B1WC gives SnPbSi<sub>2</sub>O<sub>8</sub> (#12) a calculated band-gap energy of 2.54 eV. SevenNet-l3i5 (machine-learned potential) predicts that Sc<sub>4</sub>P<sub>3</sub>Se (#221) has a formation enthalpy of -1.58 eV per atom. DFT-PBEsol predicts that TaRhNiAu (#119) has a c<sub>13</sub> of 198.9 GPa, a c<sub>33</sub> of 354.8 GPa, a c<sub>44</sub> of 121.6 GPa, a Voigt-Reuss-Hill Poisson ratio ν<sub>VRH</sub> of 0.327, a longitudinal wave speed c<sub>L</sub> in a polycrystal of 4.929 km s⁻¹ and a v<sub>t</sub> (polycrystal) of 2.502 km s⁻¹. DFT-r2SCAN predicts that Rb<sub>2</sub>Cd<sub>2</sub>SnTe<sub>4</sub> (#12) (remark: doubtful) has an electron effective mass m* of 0.36 m_0. MS2 predicts that InAlO<sub>3</sub> (#221) (in the unit cell of LaAlO<sub>3</sub>) has a density of electronic states g(E) within roughly 0.2 eV on either side of the Fermi level of 0.305 states/eV per atom. DFT-PBEsol predicts that Sr<sub>2</sub>Nb<sub>2</sub>O<sub>7</sub> (#12) has a formation enthalpy of -2.98 eV per atom. DFT-r2SCAN gives Rh<sub>3</sub>Cd<sub>2</sub>Sb (#164) a lowest q = 0 optical phonon frequency ν<sub>opt</sub> (minus sign if imaginary) of 82.71 cm^-1. r²SCAN+rVV10+SOC predicts that CrB-type YSi (Cmcm) has an average volume per atom of 21.6 Å3/atom.